DFT results

Q: What does PBEsol give for a (0001)-oriented Mn surface (R3̄m, no. 166) (film thickness 9.9 Å)?
A: The mean distance to the nearest neighbour is 2.368 Å, the distance between the film's outermost nuclei is 7.779 Å and the shortest distance between two atoms is 2.346 Å.

Task: estimate the PBEsol result for the (311) surface of L12 MnNi3 (Pm-3m) (6.3 Å film).
Answer: mean distance to the nearest neighbour 2.398 Å, distance between the film's outermost nuclei 5.243 Å and shortest distance between two atoms 2.375 Å

Q: What does r2SCAN give for a (112̄0)-oriented La₂AuZnSi₂ surface (P6̄m2, no. 187) (film thickness 6.4 Å)?
A: The mean distance to the nearest neighbour is 2.672 Å, the distance between the film's outermost nuclei is 4.598 Å and the shortest distance between two atoms is 2.387 Å.

Task: estimate the PBEsol result for the (001) surface of PaCl4 (I41/amd) (11.2 Å film).
Answer: mean distance to the nearest neighbour 2.632 Å, distance between the film's outermost nuclei 10.29 Å and shortest distance between two atoms 2.497 Å

Q: What does PBEsol give for a (110)-oriented Fe₄Pd₅ surface (I4/mmm, no. 139) (film thickness 11.3 Å)?
A: The mean distance to the nearest neighbour is 2.581 Å, the distance between the film's outermost nuclei is 9.614 Å and the shortest distance between two atoms is 2.514 Å.

Task: estimate the r2SCAN result for a (010)-oriented ordered Sc₀.₈Ga₀.₂N surface (Immm, no. 71) (film thickness 8.9 Å).
Answer: mean distance to the nearest neighbour 2.173 Å, distance between the film's outermost nuclei 6.792 Å and shortest distance between two atoms 2.130 Å

Task: estimate the r2SCAN result for the (100) surface of Fe7Ir (I4/mmm) (10.1 Å film).
Answer: mean distance to the nearest neighbour 2.480 Å, distance between the film's outermost nuclei 8.225 Å and shortest distance between two atoms 2.439 Å

Task: estimate the r2SCAN result for the (010) surface of Nb5Te (Cmmm) (13.7 Å film).
Answer: mean distance to the nearest neighbour 2.861 Å, distance between the film's outermost nuclei 11.47 Å and shortest distance between two atoms 2.809 Å

Q: What does PBEsol give for a (112̄0)-oriented BaThSb₂ surface (R3̄m, no. 166) (film thickness 9.2 Å)?
A: The mean distance to the nearest neighbour is 3.135 Å, the distance between the film's outermost nuclei is 6.998 Å and the shortest distance between two atoms is 3.019 Å.

Task: estimate the r2SCAN result for the (100) surface of Au2SnBi (Pmmn) (4.4 Å film).
Answer: mean distance to the nearest neighbour 2.744 Å, distance between the film's outermost nuclei 2.919 Å and shortest distance between two atoms 2.700 Å

Task: estimate the HSE06 result for the (110) surface of CsRbBr2F2 (I4mm) (11.8 Å film).
Answer: mean distance to the nearest neighbour 2.549 Å, distance between the film's outermost nuclei 9.565 Å and shortest distance between two atoms 2.298 Å

Q: What does r2SCAN give for the (100) surface of TaNb3Mo (P-1) (10.3 Å film)?
A: The mean distance to the nearest neighbour is 2.710 Å, the distance between the film's outermost nuclei is 8.870 Å and the shortest distance between two atoms is 2.582 Å.